compound, space group, case, measured, functional, remark, result
Ca1 Na5 Sb1 Sn1, #187, -, -, r²SCAN+rVV10, -, calculated direct gap Eg^dir 0.59 eV
As1 Ga3 S3, #31, -, -, r2SCAN, -, me* 0.23 m0
Cd1 Se2 Sn1, #166, -, -, PBEsol, -, atomic volume 24.4 A^3/atom
La1 Pb1 Se1, #129, -, -, r2SCAN, -, ΔHf -1.48 eV atom⁻¹
Al3 Ir2 Pt1 Zr3, #189, -, -, PBEsol, -, atomic volume 17.1 A^3/atom
clinopyroxene zinc metasilicate, #15, -, "ZnSiO3 (ilmenite, R-3): density = 5.253 g/cm³ (X-ray density, powder X-ray diffraction)", r2SCAN, -, mass per unit volume 4.24 g/cm^3; energy relative to competing phases 28 meV atom⁻¹; atomization energy per atom 5.40 eV atom⁻¹
Ag2 Hg3 Y3, #189, -, -, "r²SCAN+rVV10, from the Fermi surface", -, direction-averaged plasma frequency 4.69 eV
Li5 Pt2, #127, "wavelength: 633, thickness: 10", -, r²SCAN+rVV10, -, "b* value -11; CIE 1976 a,b chroma 11; fraction of incident solar radiation absorbed by a flat surface 39 %; visible light transmittance of a film 10 nm thick 52 %; width of the energy window where the principal components of Re ε differ in sign 0.24 eV; polarization contrast in reflectance at 633 nm 37 points"
O4 Pb1 Sr3, #42, start: r²SCAN, -, G₀W₀@r²SCAN, -, lowest direct QP gap from one-shot GW starting from r2SCAN 3.94 eV; difference between the direct and fundamental band gaps (G0W0 from r2SCAN) 0.01 eV
Al1 Ca1 Mg1, #74, -, -, PBEsol, -, mass per unit volume 2.12 g/cm^3; total density of states (TDOS) at EF 0.59 per eV per atom
Hf2 O7 Pr2, #227, -, -, HSE06, 4f levels left out, calculated direct gap Eg^dir 5.66 eV; bandgap calculated with spin–orbit coupling (SOC) 5.57 eV
I1 Si1 Y1, #164, -, -, PBE, -, atomic volume 30.3 A^3/atom
KNaNb₂O₆ (potassium sodium niobate), #146, -, -, "r²SCAN, static, by perturbation theory", -, static powder d_eff 15.69 pm/V; maximum co-polarised NLO coefficient d in the static limit 20.23 pm/V
Cd(NH₃)₂Cl₂ (diamminecadmium chloride), #12, -, -, HSE06, -, calculated direct gap Eg^dir 5.09 eV
Ba1 F6 Mg2, #123, -, -, r2SCAN, -, high-frequency dielectric constant ε∞ 2.07
As1 Mg1 Pd2, #225, -, -, r2SCAN, -, mass per unit volume 8.31 g/cm^3; energy relative to competing phases 104 meV atom⁻¹; atomization energy per atom 3.68 eV atom⁻¹; total density of states (TDOS) at EF 0.40 per eV per atom
Ir1 Li2 Pd1, #166, -, -, PBEsol, -, line resistivity at 8 nm linewidth and 300 K (square cross-section) 8.0 micro-ohm cm
BaYIO6, P312, -, -, r2SCAN, -, "maximum electromechanical coupling coefficient k_t² 0.9 %; d33,max 5.7 pC/N; maximum longitudinal piezoelectric constant e33 0.37 C/m²; largest thin-film transverse piezoelectric coefficient e31,f 0.59 C/m²; piezoelectric voltage coefficient g33 along the direction of its maximum 61.2 mV m/N; highest thin-film figure of merit for energy harvesting (e31,f²/ε) 3.8 GPa"
RbNaB2F8, R-3m, element: Na, -, "a learned potential, harmonic, on a structure that the potential relaxed and DFT didn't", -, "frequency of the softest zone-centre optic mode with a machine-learning interatomic potential (negative when imaginary) 56 1/cm; ω_max(Γ) (MLIP, no LO-TO splitting) 1133 1/cm; minimum phonon frequency over cell-doubling q-points with a machine-learned interatomic potential (negative values denote imaginary frequencies) 23 1/cm; largest imaginary phonon frequency from a machine-learning potential (given as negative, 0 if none) 0 1/cm; highest phonon frequency from a machine-learned interatomic potential 1222 1/cm; mean phonon frequency ⟨ω⟩ (MLIP) 412 1/cm"
Cs2 F5 Lu1, #38, -, -, PBE0, -, calculated bandgap 8.94 eV
As3 Ca2 Mn4 P1, #99, -, -, r²SCAN+rVV10, -, net spin moment 0.00 μ_B/atom
Ca1 Ir1 Si2, #63, -, -, r2SCAN, -, net spin moment 0.00 μ_B/atom
Pd1 Pt1 Sr6, #148, -, -, "r²SCAN, from the optical spectrum", -, plasma frequency of the Drude term 2.08 eV
I1 P1 Te1, #156, -, -, optB86b-vdW, -, ΔHf 0.04 eV atom⁻¹
Ag1 S2 Ta1, #194, -, -, r2SCAN, -, atomic volume 18.9 A^3/atom
LaRePO, P4/nmm, -, -, "a learned potential, on a structure that the potential relaxed and DFT didn't", -, "volume of the MLFF-optimized structure without DFT optimization 17.28 A^3/atom; energy of formation ΔEf from a machine-learned interatomic potential at the geometry optimized with that potential rather than DFT -1.937 eV atom⁻¹; machine-learned force field energy above the hull of competing phases (MLFF-optimised geometry, not optimised by DFT) 49 meV atom⁻¹"
BaAl2TiSe6, P1, -, -, PBE, -, ΔHf -1.15 eV atom⁻¹
CaZn(AsO4)(OH), P212121, -, "density = 4.12 g/cm³ (austinite, single crystal, specific gravity)", r²SCAN+rVV10, -, mass per unit volume 4.39 g/cm^3; energy relative to competing phases -23 meV atom⁻¹; atomization energy per atom 4.63 eV atom⁻¹
In1 O6 Y3, #206, -, -, "r²SCAN, averaged at 300 K", -, direction-averaged hole mass 9.00 m0
Ca2 Cl7 Rb3, #139, -, -, r²SCAN+rVV10, -, atomic volume 31.5 A^3/atom
K1 Na1 Sn1, #194, -, -, PBEsol, -, ΔHf -0.07 eV atom⁻¹
Br2 C1 Lu2, #166, -, -, "a calculation of effective masses (r²SCAN on HSE06+D3's structure, without spin-orbit coupling)", -, smallest principal effective mass of holes 1.04 m0; effective hole mass mh* along the direction of largest mass 10.12 m0; splitting between the top two valence bands at the VBM 0.00 eV; smallest vertical gap to the next band up among states near the conduction band edge 3.41 eV; smallest separation ΔE_min to the next band for near-edge hole states 0.00 eV